First-principles data

r2SCAN+rVV10 predicts that the reaction Hf(NMe2)4 → Hf(NMe2)3* + NMe2* (Hf(NMe2)4 = tetrakis(dimethylamido)hafnium) at a full inhibitor layer of p-toluidine (bound by toluidine → C7H8N* + ½ H2; 2.0 per nm²) on bare tungsten(110) (1.48 nm² supercell) (remark: not checked against measurements; an unconfirmed saddle; the inhibitors move aside, over an unknown barrier) has a transition-state energy (relative to the separated reactants) of 1.30 eV, an activation barrier (from the adsorbed state) of 2.28 eV and a shift of the transition-state energy by the inhibitor (inhibited less uninhibited surface, each at its best site) of 4.88 eV.
ωB97M-V//r2SCAN+rVV10 gives the reaction C6H4N3* + H2 → benzotriazole + H* at a full inhibitor layer of benzotriazole (bound by benzotriazole + OH* → C6H4N3* + H2O; 3.6 per nm²) on amorphous Al2O3 with 7.2 OH/nm² (1.11 nm² supercell) (remark: r2SCAN+rVV10 missed its lab check on layers' densities and losses; one patch of a glass that a learned potential made; other bonds change too; the slab has a lower form) a transition-state energy (relative to the separated reactants) of 1.46 eV, a reaction energy (from the separated reactants to the adsorbed products) of 0.26 eV, a reaction energy (from the separated reactants to the separated products) of 1.89 eV and a desorption energy of the gaseous product of 1.63 eV.
ωB97M-V//r2SCAN+rVV10 predicts that the reaction O-H* + Ru(dmbd)(CO)3 → O-Ru(CO)3(dmbd·H)* (Ru(dmbd)(CO)3 = tricarbonyl(2,3-dimethylbutadiene)ruthenium) at a full inhibitor layer of butylphosphonic acid (bound by BuPO3H2 + OH* → PC4H10O3* + H2O; 3.4 per nm²) on amorphous SiO2 with 4.1 OH per nm² (1.45 nm² cell) (remark: not checked against measurements; from a constrained structure, not a true saddle; one patch of a glass that a learned potential made; the slab has a lower form) has a transition-state energy (relative to the separated reactants) of 4.38 eV and an activation barrier (from the adsorbed state) of 5.21 eV.
optB88-vdW//r2SCAN+rVV10 predicts that the reaction [C4H12NSi]* + Hf(NMe2)4 → NMe2* + [C4H12NSi]Hf(NMe2)3* (Hf(NMe2)4 = tetrakis(dimethylamido)hafnium) at a full inhibitor layer of bis(dimethylamino)dimethylsilane (bound by SiMe2(NMe2)2 → SiC4H12N* + C2H6N*; 1.1 per nm²) on bare TiN(100) slab (1.78 nm² supercell) (remark: not checked against measurements; a higher saddle may lie on the way; an unconfirmed saddle; other bonds change too) has a transition-state energy (relative to the separated reactants) of 1.66 eV and an activation barrier (from the adsorbed state) of 2.66 eV.
optB88-vdW//r2SCAN+rVV10 predicts that the reaction [C7H5O2]* + Ru(tmm)(CO)3 → [C7H5O2]Ru(tmm)(CO)2* + CO (Ru(tmm)(CO)3 = tricarbonyl(trimethylenemethane)ruthenium) at a full inhibitor layer of benzoic acid (bound by PhCOOH + NH2* → C7H5O2* + NH3; 4.3 per nm²), less one molecule per cell, on amorphous Si3N4 with 4.3 NH2 and 4.3 NH per nm² (1.16 nm² cell) (remark: not checked against measurements; its edge-sharing tetrahedra may be unusually reactive; one patch of a glass that a learned potential made; the slab has a lower form) has a transition-state energy (relative to the separated reactants) of 1.07 eV, an activation barrier (from the adsorbed state) of 1.82 eV, a reaction energy (from the separated reactants to the adsorbed products) of 0.98 eV and a reaction energy (from the separated reactants to the separated products) of 1.01 eV.
HSE06-D3(BJ)//r2SCAN+rVV10 predicts that the reaction O-H* + Ru(tmm)(CO)3 → O-Ru(CO)3(tmm·H)* (Ru(tmm)(CO)3 = tricarbonyl(trimethylenemethane)ruthenium) at a full inhibitor layer of 3-hexyne (bound by hexyne + H* → C6H11*; 2.5 per nm²) on amorphous HfO2 with 6.7 OH/nm² (1.19 nm² supercell) (remark: not checked against measurements; one patch of a glass that a learned potential made) has a transition-state energy (relative to the separated reactants) of 2.31 eV, an activation barrier (from the adsorbed state) of 2.91 eV, a shift of the transition-state energy by the inhibitor (inhibited less uninhibited surface, each at its best site) of 1.91 eV and a reaction energy (from the separated reactants to the adsorbed products) of 0.99 eV.
r2SCAN+rVV10 predicts that the reaction Mo(NMe2)4 → C8H23MoN4* + H* (by C-H scission; Mo(NMe2)4 = tetrakis(dimethylamido)molybdenum) at a full inhibitor layer of aniline (bound by aniline → C6H6N* + ½ H2; 2.6 per nm²), less one molecule per cell, on bare Mo(110) (1.54 nm² cell) (remark: not checked against measurements) has a transition-state energy (relative to the separated reactants) of -0.41 eV, a shift of the transition-state energy by the inhibitor (inhibited less uninhibited surface, each at its best site) of 3.54 eV and a reaction energy (from the separated reactants to the adsorbed products) of -1.54 eV.
r2SCAN+rVV10 predicts that the reaction HfCp(NMe2)3 → Hf(C5H5)(NMe2)2* + NMe2* (HfCp(NMe2)3 = (cyclopentadienyl)tris(dimethylamido)hafnium) at a full inhibitor layer of 1-hexyne (bound by BuCCH → C6H9* + ½ H2; 6.1 per nm²), less one molecule per cell, on bare Cu(111) (1.48 nm² cell) (remark: not checked against measurements; a surface atom is drawn up, over an unknown barrier; from a constrained structure, not a true saddle) has a transition-state energy (relative to the separated reactants) of 3.66 eV, an activation barrier (from the adsorbed state) of 4.32 eV and a shift of the transition-state energy by the inhibitor (inhibited less uninhibited surface, each at its best site) of 4.43 eV.